{"compound": "RbTl3I4", "space_group": "Cmmm", "system": "neutral I vacancy (next to 1 Rb and 5 Tl), 32-atom cell", "method": "PBEsol", "computed widest band gap in the vicinity of the Fermi level [eV]": 1.867, "computed E_gap (HOMO-LUMO) [eV]": 0.000}
{"compound": "ZrCo3B2", "space_group": "No. 166", "system": "Ta atom occupying a Zr lattice site (site 1 of 2), on 1 of 6 sublattice sites", "method": "PBEsol", "ΔE_sub [eV]": 0.45}
{"compound": "chalcopyrite cadmium germanium arsenide", "space_group": "No. 122", "method": "LDA", "remark": "doubtful: the k-points may have missed a band edge, or a crossing of bands", "computed E_gap (HOMO-LUMO) [eV]": 0.191}
{"compound": "SrCu2SiS4", "space_group": "No. 121", "method": "PBEsol", "C33 [GPa]": 56.04, "C44 [GPa]": 25.99, "νH": 0.351, "speed of sound (longitudinal, polycrystalline) [km s⁻¹]": 4.857, "transverse wave speed cT in a polycrystalline solid [km s⁻¹]": 2.325, "θD^el [K]": 290.9}
{"compound": "CaMg2S3", "space_group": "No. 71", "system": "(010) facet, 5.4 Å thin film", "method": "PET-OMat-S (machine-learned potential)", "surface energy γ [J m-2]": 0.32}
{"compound": "Sr2SnO4", "space_group": "Cmce", "system": "(110) surface, 10.4 Å film", "method": "HSE06", "E_vac − E_CBM [eV]": 2.24}
{"compound": "Sc4AsTe3", "space_group": "I4/mmm", "system": "(100) surface, 14.2 Å film", "method": "HSEsol", "remark": "doubtful: it includes the strain energy of another functional's geometry", "surface energy γ [J m-2]": 0.49}
{"compound": "CoCu2Al4", "system": "(100) film, about 12 Å thick (on the ordered crystal's own axes)", "method": "HSE06", "E_vac − EF [eV]": 4.16}